Calculated properties

Cu₂BaSb₂Se₆(010) (space group P-1), t_film = 20.4 Å; HISS; calculated band gap: 1.57 eV
Y3Sc3AsS5 (space group Cm); HISS; calculated band gap: 0.00 eV